Computed values

Li6HfTi2N6 (space group P-3); r²SCAN; E_coh with spin-orbit coupling: 4.83 eV per atom
NiGeF6 (space group R-3); r2SCAN+U; occupation n_2p per F atom: 5.6; normalized first moment of the occupied F 2p projected density of states about the VBM: -2.81 eV
Ba2UPuO6 (space group I4/m); r2SCAN+U; modulus of the U atomic spin moment with SO coupling: 0.92 μB; modulus of the Pu atomic spin moment with SO coupling: 4.09 μB; total spin magnetic moment with spin-orbit coupling: 5.78 μB per formula unit
MgPt5As (space group P4/mmm); r²SCAN; K_0: 202 GPa
CeCrGe3 (space group P6_3/mmc); r²SCAN; occupation n_5d per Ce atom: 2.2; normalized first moment of the occupied Ce 5d projected density of states about E_F: -3.70 eV; occupation n_4f per Ce atom: 1.2; normalized first moment of the occupied Ce 4f projected density of states about E_F: -0.59 eV; occupation n_3d per Cr atom: 5.1; normalized first moment of the occupied Cr 3d projected density of states about E_F: -2.35 eV
TlSb3S5 (space group P2_1/c); r2SCAN with spin–orbit coupling; valence-band spin splitting Δ_v: 0.00 meV; valence-band spin-splitting coefficient α: 0.00 eV Å; conduction band spin-splitting energy: 0.00 meV; spin-splitting coefficient α_CB: 0.00 eV Å
TaNiRuRh (space group Pmmm); r²SCAN; DOS at the Fermi level (SOC included): 0.75 per eV per atom; E_coh with spin-orbit coupling: 6.27 eV per atom
LaMnAl11O19 (space group P6_3mc); r2SCAN+U; theoretical direct gap E_g^dir: 3.35 eV